1. HfGeTe (P4/nmm): r2SCAN meta-GGA calculated band gap 0.00 eV
2. Cr3B2 (P4/mbm): r2SCAN meta-GGA volume 8.9 Å³/atom
3. ZrAg2Al5 (P4mm): r2SCAN meta-GGA energy of formation -0.25 eV/atom
4. LaIrO3 (Pnma), (101) face: r2SCAN meta-GGA (remark: may be polar) surface energy 1.57 J/m2
5. CsPt4Te2 (Cmmm): r2SCAN meta-GGA volume 24.8 Å³/atom
6. Tl2Ta4O11 (R-3c): HSE06 hybrid DFT volume 12.6 Å³/atom
7. TiIrO4 (Cmmm), (130) face: r2SCAN meta-GGA surface energy 1.42 J/m2
8. Rb2Ca8Si3As2 (R-3m): r2SCAN meta-GGA mean surface energy of the equilibrium shape 0.17 J/m², share of the equilibrium shape on its main form of face 73 %, flatness of the equilibrium shape 5.33, elongation of the equilibrium shape 1, sphericity of the equilibrium shape 0.58, formation energy of a 5 nm particle -0.635 eV per atom
9. Ca16Y31CoO64 (R-3m): HSE06 hybrid DFT calculated band gap 4.56 eV
10. Li3TaO4 (I-43m), ion: H, by: interstitial, directions: 3: r2SCAN (on a learned potential's structures, which DFT didn't relax again where its forces were small, with any size correction from that potential's own relaxations) migration barrier for interstitial H in all three directions 0.23 eV
11. pyrochlore Sc2Si2O7 (Fd-3m): r2SCAN, of the electrons alone, at long wavelengths birefringence 0.000, refractive index 2.028; vs measured: Sc2Si2O7 (thortveitite, C2/m): refractive index 1.793 (single crystal, at 589 nm, middle principal value)
12. NaMgMoO4(OH) (Pnma): r2SCAN meta-GGA hole self-trapping energy 1.08 eV, depth of the self-trapped hole's level 2.38 eV, depth of the level of a hole self-trapped on O 2.38 eV